Task: estimate the PW6B95-D3(BJ)//ωB97X-D3(BJ) result for the gas-phase oxidative addition RhCl(PF3) + SiHCl3 → RhH(SiCl3)Cl(PF3) (remark: the same calculation in ωB97M-V missed its lab check on activation energies).
Answer: enthalpy of the activated complex at 298 K relative to the separated-reactant asymptote (triplet route, elementary step 2 of 2) 38.8 kJ/mol